Within harmonic transition-state theory on optB88-vdW//rev-vdW-DF2, the surface reaction Si3H8(ads) → SiH3SiHSiH3(ads) + H(ads) on Co/Si-terminated CoSi(100) initially covered with PF3 at 4.3 per nm² (1.17 nm² cell) (remark: the same calculation in rev-vdW-DF2 missed its lab check on clean surfaces' barriers; an adsorbate has partly split; further bonds break past the saddle) is found to have a log₁₀(k_−1/s⁻¹), reverse step, per site with θ = 1 for each reacting adsorbate, T = 300 °C of 5.0.